First-principles data

| formula | space group | theory | band center of the strongest IR absorption [cm-1] | integrated intensity of the strongest infrared absorption band [km/mol] | combined IR intensity of all vibrational modes [km/mol] | highest polar LO phonon frequency [cm-1] |
|---|---|---|---|---|---|---|
| SiSe | Cmc21 | r2SCAN+rVV10 and r2SCAN | 363 | 252 | 303 | 528 |